| compound | symmetry | system | functional | result |
|---|---|---|---|---|
| θ-Al2O3 | C2/m, #12 | V_O–Si_Al, net charge -1, oxygen site of coordination number 3, defect symmetry C1 | RPBE at r²SCAN's lattice | interatomic distance d_Si–O from the defect Si, averaged over 2 adjacent O atoms 1.747 Å |
| polar orthorhombic HfO2 | Pca2_1, #29 | Si_Hf, q = 0, point group C1 | PBEsol at r²SCAN's lattice | mean bond length d_Si–O from the defect Si to its 2 nearest O atoms (96-atom host supercell, 1×1×1 k-mesh) 1.775 Å |